Computed values

| compound | symmetry | functional | result |
|---|---|---|---|
| AlPuF6 | Fm-3m, #225 | r²SCAN | electron DOS mass mde 27 m₀; conduction-band effective DOS at 300 K 3.5e+21 cm^-3; spacing of the two lowest conduction bands in the spin channel of the CBM 0.00 eV; energy distance to the bottom of the conduction band of opposite spin 1.71 eV; m*_DOS,h 38 m₀; 300 K effective density of valence-band states NV 5.9e+21 cm^-3 |
| TlAlS2 | C2/c, #15 | r2SCAN+rVV10 | electron DOS mass mde 1.0 m₀; conduction-band effective DOS at 300 K 2.6e+19 cm^-3; energy separation between the two lowest conduction bands 0.17 eV; hole effective mass 0.51 m₀; m*_DOS,h 0.60 m₀; 300 K effective density of valence-band states NV 1.2e+19 cm^-3 |
| K9Y3Si12O32F2 | P-1 | r²SCAN | electron DOS mass mde 0.53 m₀; conduction-band effective DOS at 300 K 9.6e+18 cm^-3; energy separation between the two lowest conduction bands 1.14 eV; hole effective mass 14 m₀; m*_DOS,h 13 m₀; 300 K effective density of valence-band states NV 1.1e+21 cm^-3 |
| C4H4N4Cl2 | P21/c, #14 | r2SCAN+rVV10 | electron DOS mass mde 5.4 m₀; conduction-band effective DOS at 300 K 3.1e+20 cm^-3; energy separation between the two lowest conduction bands 0.00 eV; hole effective mass 6.6 m₀; m*_DOS,h 9.7 m₀; 300 K effective density of valence-band states NV 7.6e+20 cm^-3 |
| MgZr(PO4)2·4H2O | P-1 | r²SCAN | electron DOS mass mde 3.2 m₀; conduction-band effective DOS at 300 K 1.4e+20 cm^-3; energy separation between the two lowest conduction bands 0.13 eV; hole effective mass 8.7 m₀; m*_DOS,h 13 m₀; 300 K effective density of valence-band states NV 1.1e+21 cm^-3 |
| ordered In0.5Al0.5F2 | I4/mcm, #140 | r²SCAN | electron DOS mass mde 1.3 m₀; conduction-band effective DOS at 300 K 3.8e+19 cm^-3; energy separation between the two lowest conduction bands 0.00 eV; hole effective mass 5.1 m₀; m*_DOS,h 6.7 m₀; 300 K effective density of valence-band states NV 4.4e+20 cm^-3 |
| Bi4Po2O9Br2 | P4mm, #99 | r2SCAN+rVV10 | electron DOS mass mde 0.25 m₀; conduction-band effective DOS at 300 K 3.1e+18 cm^-3; energy separation between the two lowest conduction bands 1.85 eV; hole effective mass 2.8 m₀; m*_DOS,h 7.2 m₀; 300 K effective density of valence-band states NV 4.8e+20 cm^-3 |
| CsRa2Nb3O10 | P4/mmm, #123 | r²SCAN | electron DOS mass mde 0.86 m₀; conduction-band effective DOS at 300 K 2e+19 cm^-3; energy separation between the two lowest conduction bands 0.28 eV; hole effective mass 2.7 m₀; m*_DOS,h 5.2 m₀; 300 K effective density of valence-band states NV 3e+20 cm^-3 |
| KCeMnTe3 | Cmcm, #63 | r2SCAN+rVV10 | electron DOS mass mde 19 m₀; conduction-band effective DOS at 300 K 2.1e+21 cm^-3; spacing of the two lowest conduction bands in the spin channel of the CBM 0.00 eV; m*_DOS,h 28 m₀; 300 K effective density of valence-band states NV 3.7e+21 cm^-3; ΔE to next VB (same spin) 0.00 eV |
| Li4YSbO6 | C2, #5 | r²SCAN | electron DOS mass mde 0.54 m₀; conduction-band effective DOS at 300 K 1e+19 cm^-3; energy separation between the two lowest conduction bands 2.90 eV; hole effective mass 4.1 m₀; m*_DOS,h 7.8 m₀; 300 K effective density of valence-band states NV 5.5e+20 cm^-3 |
| Ba2Cu2Cm2Ti2O11 | P4/mmm | r²SCAN | electron DOS mass mde 2.2 m₀; conduction-band effective DOS at 300 K 8.3e+19 cm^-3; spacing of the two lowest conduction bands in the spin channel of the CBM 0.00 eV; hole effective mass 3.1 m₀; m*_DOS,h 4.2 m₀; 300 K effective density of valence-band states NV 2.2e+20 cm^-3 |
| CaAl2SiO6 | Cc | r²SCAN | electron DOS mass mde 0.45 m₀; conduction-band effective DOS at 300 K 7.6e+18 cm^-3; energy separation between the two lowest conduction bands 1.95 eV; hole effective mass 12 m₀; m*_DOS,h 13 m₀; 300 K effective density of valence-band states NV 1.2e+21 cm^-3 |
| La3Mg2TaO9 | P21/c | r²SCAN | electron DOS mass mde 8.2 m₀; conduction-band effective DOS at 300 K 5.9e+20 cm^-3; energy separation between the two lowest conduction bands 0.00 eV; hole effective mass 2.8 m₀; m*_DOS,h 4.9 m₀; 300 K effective density of valence-band states NV 2.7e+20 cm^-3 |
| MnInF5 | C2/c, #15 | r2SCAN+U | electron DOS mass mde 0.54 m₀; conduction-band effective DOS at 300 K 9.9e+18 cm^-3; spacing of the two lowest conduction bands in the spin channel of the CBM 2.65 eV; hole effective mass 6.9 m₀; m*_DOS,h 8.8 m₀; 300 K effective density of valence-band states NV 6.5e+20 cm^-3 |
| Cs3NbCl7 | P4/mbm, #127 | r2SCAN+rVV10 | electron DOS mass mde 1.9 m₀; conduction-band effective DOS at 300 K 6.8e+19 cm^-3; spacing of the two lowest conduction bands in the spin channel of the CBM 0.00 eV; energy distance to the bottom of the conduction band of opposite spin 0.45 eV; hole effective mass 18 m₀; m*_DOS,h 8.8 m₀ |
| Cd(OH)2 | Cm | r²SCAN | electron DOS mass mde 0.33 m₀; conduction-band effective DOS at 300 K 4.8e+18 cm^-3; energy separation between the two lowest conduction bands 4.45 eV; hole effective mass 2.6 m₀; m*_DOS,h 7.5 m₀; 300 K effective density of valence-band states NV 5.2e+20 cm^-3 |
| LaAgSn2Se4 | P2/m, #10 | r2SCAN+rVV10 | electron DOS mass mde 0.41 m₀; conduction-band effective DOS at 300 K 6.7e+18 cm^-3; energy separation between the two lowest conduction bands 0.28 eV; hole effective mass 0.36 m₀; m*_DOS,h 1.3 m₀; 300 K effective density of valence-band states NV 3.7e+19 cm^-3 |
| Cs2PbCl3F | Immm, #71 | r2SCAN+rVV10 | electron DOS mass mde 1.1 m₀; conduction-band effective DOS at 300 K 2.9e+19 cm^-3; energy separation between the two lowest conduction bands 0.09 eV; hole effective mass 0.45 m₀; m*_DOS,h 1.2 m₀; 300 K effective density of valence-band states NV 3.5e+19 cm^-3 |
| C18H12BeN2O2S2 | Aea2, #41 | r2SCAN+rVV10 | electron DOS mass mde 4.6 m₀; conduction-band effective DOS at 300 K 2.5e+20 cm^-3; energy separation between the two lowest conduction bands 0.00 eV; hole effective mass 6.8 m₀; m*_DOS,h 6.1 m₀; 300 K effective density of valence-band states NV 3.8e+20 cm^-3 |
| Mg4VO5 | I4/m, #87 | r2SCAN+U | electron DOS mass mde 0.38 m₀; conduction-band effective DOS at 300 K 5.8e+18 cm^-3; spacing of the two lowest conduction bands in the spin channel of the CBM 1.24 eV; hole effective mass 30 m₀; m*_DOS,h 37 m₀; 300 K effective density of valence-band states NV 5.5e+21 cm^-3 |
| CuGaCrO4 | P4122 | r2SCAN+U | electron DOS mass mde 7.7 m₀; conduction-band effective DOS at 300 K 5.4e+20 cm^-3; spacing of the two lowest conduction bands in the spin channel of the CBM 0.00 eV; energy distance to the bottom of the conduction band of opposite spin 2.64 eV; hole effective mass 5.2 m₀; m*_DOS,h 7.7 m₀ |
| Li2EuGeS4 | I-42m, #121 | r²SCAN | electron DOS mass mde 0.47 m₀; conduction-band effective DOS at 300 K 8.2e+18 cm^-3; spacing of the two lowest conduction bands in the spin channel of the CBM 1.20 eV; m*_DOS,h 44 m₀; 300 K effective density of valence-band states NV 7.2e+21 cm^-3; ΔE to next VB (same spin) 0.00 eV |
| trilithium hexafluorogallate (Li3GaF6) | Pna21, #33 | r²SCAN | electron DOS mass mde 0.75 m₀; conduction-band effective DOS at 300 K 1.6e+19 cm^-3; energy separation between the two lowest conduction bands 0.90 eV; hole effective mass 11 m₀; m*_DOS,h 9.5 m₀; 300 K effective density of valence-band states NV 7.3e+20 cm^-3 |
| Pm(BH4)3 | Fm-3c | r²SCAN | electron DOS mass mde 3.6 m₀; conduction-band effective DOS at 300 K 1.7e+20 cm^-3; energy separation between the two lowest conduction bands 0.00 eV; hole effective mass 1.2 m₀; m*_DOS,h 2.8 m₀; 300 K effective density of valence-band states NV 1.2e+20 cm^-3 |
| Hg2ZnS3 | P3m1 | r²SCAN | electron DOS mass mde 0.067 m₀; conduction-band effective DOS at 300 K 4.3e+17 cm^-3; energy separation between the two lowest conduction bands 1.98 eV; hole effective mass 0.73 m₀; m*_DOS,h 1.6 m₀; 300 K effective density of valence-band states NV 5.1e+19 cm^-3 |
| ordered Cs0.8Rb0.2Br | Immm, #71 | r2SCAN+rVV10 | electron DOS mass mde 0.38 m₀; conduction-band effective DOS at 300 K 5.9e+18 cm^-3; energy separation between the two lowest conduction bands 0.65 eV; hole effective mass 5.0 m₀; m*_DOS,h 14 m₀; 300 K effective density of valence-band states NV 1.3e+21 cm^-3 |
| lanthanum orthochromite (LaCrO3) | Imma, #74 | r2SCAN+U | electron DOS mass mde 2.1 m₀; conduction-band effective DOS at 300 K 7.8e+19 cm^-3; spacing of the two lowest conduction bands in the spin channel of the CBM 0.10 eV; hole effective mass 4.4 m₀; m*_DOS,h 6.0 m₀; 300 K effective density of valence-band states NV 3.7e+20 cm^-3 |
| Ba5GeBi2 | Pnma, #62 | r2SCAN+rVV10 | electron DOS mass mde 0.67 m₀; conduction-band effective DOS at 300 K 1.4e+19 cm^-3; energy separation between the two lowest conduction bands 0.01 eV; hole effective mass 1.2 m₀; m*_DOS,h 2.2 m₀; 300 K effective density of valence-band states NV 8.3e+19 cm^-3 |
| Ag2NiPdF6 | P-1, #2 | r2SCAN+U | electron DOS mass mde 6.1 m₀; conduction-band effective DOS at 300 K 3.8e+20 cm^-3; spacing of the two lowest conduction bands in the spin channel of the CBM 0.05 eV; energy distance to the bottom of the conduction band of opposite spin 0.07 eV; hole effective mass 5.5 m₀; m*_DOS,h 7.4 m₀ |
| K2ZnCoF6 | P4/mmm, #123 | r2SCAN+U | electron DOS mass mde 31 m₀; conduction-band effective DOS at 300 K 4.4e+21 cm^-3; spacing of the two lowest conduction bands in the spin channel of the CBM 0.28 eV; hole effective mass 18 m₀; m*_DOS,h 16 m₀; 300 K effective density of valence-band states NV 1.7e+21 cm^-3 |
| ordered In1.5Al0.5F3 | Fm-3m, #225 | r²SCAN | electron DOS mass mde 1.7 m₀; conduction-band effective DOS at 300 K 5.7e+19 cm^-3; energy separation between the two lowest conduction bands 0.84 eV; hole effective mass 8.7 m₀; m*_DOS,h 8.3 m₀; 300 K effective density of valence-band states NV 6e+20 cm^-3 |
| ordered Cs0.75K0.25Br | Cmmm, #65 | r2SCAN+rVV10 | electron DOS mass mde 0.39 m₀; conduction-band effective DOS at 300 K 6e+18 cm^-3; energy separation between the two lowest conduction bands 0.53 eV; hole effective mass 2.7 m₀; m*_DOS,h 14 m₀; 300 K effective density of valence-band states NV 1.3e+21 cm^-3 |